{"formula": "hexagonal Ru", "sg": "P6₃/mmc", "case": "randomly distributed substitutional W on Ru sites, 6.2 per 100 lattice sites", "xc": "DFT-PBEsol", "shortest distance from W to the nearest W [Å]": 2.71, "shortest distance from W to the nearest Ru [Å]": 2.59, "shortest distance from Ru to the nearest Ru [Å]": 2.60}